DFT results

With scalar-relativistic r2SCAN, we obtain for an isolated neutral Ge–Y atom pair (lowest electronic state identified) a HOMO energy at 0.3 Å of -3.42 eV, a HOMO energy at 0.35 Å of -2.89 eV, a HOMO energy at 0.4 Å of -2.52 eV, a HOMO energy at 0.45 Å of -3.28 eV, a HOMO energy at 0.5 Å of -3.88 eV and a HOMO energy at 0.6 Å of -3.26 eV. With HSE06 ΔSCF on r2SCAN+rVV10 geometries, we obtain for a C atom (bonded to 3 H and Al; one of 2 alike) of intact adsorbed AlMe2(OiPr) on α-cristobalite SiO2(101) with 4.9 single silanols per nm² (coverage 0.61 per nm²) (remark: its lab check passed, but had no case like this) an EB(C 1s) (adsorbate-free surface E_vac = 0, calibrated to one experimental line) of 288.60 eV. Calculations on the reaction SiN(CH3)2* → N(CH3)2* + Si* on Si-terminated TiSi(210) (axes b < c < a) with r2SCAN+rVV10//rev-vdW-DF2 (remark: not checked against measurements) yield a reaction energy with each species adsorbed separately of 0.32 eV. With rev-vdW-DF2, we obtain for an ordered monolayer of the phosphonic acid C10H6F17O3P (R-PO(OH)2 → RPO3H* + H*, R = 1H,1H,2H,2H-perfluorodecyl, H* on a surface anion) on clean (0001) facet of α-phase Al2O3 (Γ = 3.41 molecules nm⁻², 2/cell) (remark: this kind of calculation missed its lab check; such tilts were far too large; protons moved, so the layer isn't quite the equation's product; includes a rearrangement of the surface) an average cant angle of the tails, measured from the surface normal of 34 degrees. With r2SCAN+rVV10, we obtain for substitutional sulfur on the selenium site (S_{Se}) in wurtzite CdSe a Q_Bader(S), q = 0 of -0.93 e. Calculations on the NH adsorbate on Pt(111) with rev-vdW-DF2 yield a shortest N-Pt distance (adsorbate N, surface Pt) of 2.00 Å and an intra-adsorbate N–H bond length of 1.03 Å. With PBEsol, we obtain for perovskite BaTiO3 with 2 Ba replaced by Ca in a supercell of 8 formula units (monodomain at 0 K and constant strain, one unstressed quasi-random configuration, SG P4mm, pseudocubic lattice parameters a ≤ b ≤ c) (remark: the same calculation in r2SCAN+rVV10 missed its lab check; the perovskite cell's tilts and polarity may come from its cation order; the cell is polar, so this may be a frozen ferroelectric's response) a ⟨εs⟩ of 319, a static dielectric constant along a of 465, a static dielectric constant along b of 465 and a static dielectric tensor component εcc of 26.7. Calculations on polar orthorhombic HfO2 (space group 29) with cation-site Mg at 6.25% and compensating O vacancies on 3.12% of the O sublattice (stress-free, one SQS (Hf30Mg2O62), homogeneous switching, polar layers become spacers and spacers become polar) with LDA (remark: not checked against measurements) yield an energy of the switched state referenced to the as-built state, dopants staying on the same sites of 40.1 meV per formula unit and a Ps = ΔP/2 along the c axis of 48.8 μC/cm2.